First-principles data

ZrTiAgCu (space group P4mm)
functional: r2SCAN
calculated E_g: 0.00 eV

Zn4SnGe3N8 (space group P1)
functional: r2SCAN
mean atomic volume: 11.9 A^3/atom

NiCuTe (space group #216), -2% biaxial strain in the (001) plane
functional: r2SCAN
minimum optical phonon frequency ω_min at the Γ point (imaginary modes negative): 105.9 cm^-1

Li2TlAlSe4 (space group #82), -2% biaxial strain in the (001) plane
functional: r2SCAN
static dielectric constant κ: 9.8